Calculated properties

formula  symmetry  case  functional  result
tetragonal MnAuAl  P4/mmm  197Au nuclear gamma resonance (NGR) spectrum  r2SCAN  Au quadrupole splitting -0.41 mm/s; electric field gradient V$_{zz}$ at Au -3.84 ×10²¹ V/m²; Au quadrupolar asymmetry parameter η$_Q$ 0.00
monoclinic Co$_4$Rh$_3$Ir$_2$  C2/m  193Ir nuclear gamma resonance (NGR) spectrum  r2SCAN  Ir quadrupole splitting 0.74 mm/s; electric field gradient V$_{zz}$ at Ir 4.78 ×10²¹ V/m²; Ir quadrupolar asymmetry parameter η$_Q$ 0.19
hexagonal Sc$_3$IrGa$_5$  P-62m  193Ir nuclear gamma resonance (NGR) spectrum  r2SCAN  Ir quadrupole splitting -0.64 mm/s; electric field gradient V$_{zz}$ at Ir -4.12 ×10²¹ V/m²; Ir quadrupolar asymmetry parameter η$_Q$ 0.00
hexagonal Ca$_3$IrAl$_3$Si$_2$  P-62m  193Ir nuclear gamma resonance (NGR) spectrum  r2SCAN  Ir quadrupole splitting -2.56 mm/s; electric field gradient V$_{zz}$ at Ir -16.6 ×10²¹ V/m²; Ir quadrupolar asymmetry parameter η$_Q$ 0.00
Ba2AcIrO6  C2/m  193Ir Mössbauer spectrum  r2SCAN  Ir quadrupole splitting 3.95 mm/s; electric field gradient V$_{zz}$ at Ir 25.6 ×10²¹ V/m²; Ir quadrupolar asymmetry parameter η$_Q$ 0.03
tetragonal Zr$_4$IrPd  P4/mcc  193Ir nuclear gamma resonance (NGR) spectrum  r2SCAN  Ir quadrupole splitting -3.34 mm/s; electric field gradient V$_{zz}$ at Ir -21.7 ×10²¹ V/m²; Ir quadrupolar asymmetry parameter η$_Q$ 0.00
orthorhombic Y$_3$MgIr$_2$PdZn$_2$  Amm2  193Ir nuclear gamma resonance (NGR) spectrum  r2SCAN  Ir quadrupole splitting 3.19 mm/s; electric field gradient V$_{zz}$ at Ir 20.1 ×10²¹ V/m²; Ir quadrupolar asymmetry parameter η$_Q$ 0.42
Y2Cu2Au  C2/m  197Au Mössbauer spectrum  r2SCAN  Au quadrupole splitting -2.18 mm/s; electric field gradient V$_{zz}$ at Au -18.3 ×10²¹ V/m²; Au quadrupolar asymmetry parameter η$_Q$ 0.89
orthorhombic Y$_2$IrAs  Amm2  193Ir nuclear gamma resonance (NGR) spectrum  r2SCAN  Ir quadrupole splitting 3.78 mm/s; electric field gradient V$_{zz}$ at Ir 24.3 ×10²¹ V/m²; Ir quadrupolar asymmetry parameter η$_Q$ 0.21
trigonal La$_2$Au$_6$Sn  P-3m1  197Au nuclear gamma resonance (NGR) spectrum  r2SCAN  Au quadrupole splitting -0.98 mm/s; electric field gradient V$_{zz}$ at Au -9.00 ×10²¹ V/m²; Au quadrupolar asymmetry parameter η$_Q$ 0.41
Ba2AuZn3In4  P-4m2  197Au Mössbauer spectrum  r2SCAN  Au quadrupole splitting 0.14 mm/s; electric field gradient V$_{zz}$ at Au 1.31 ×10²¹ V/m²; Au quadrupolar asymmetry parameter η$_Q$ 0.00
tetragonal BaIr$_2$Sn$_2$  I4/mmm  193Ir nuclear gamma resonance (NGR) spectrum  r2SCAN  Ir quadrupole splitting -0.64 mm/s; electric field gradient V$_{zz}$ at Ir -4.14 ×10²¹ V/m²; Ir quadrupolar asymmetry parameter η$_Q$ 0.00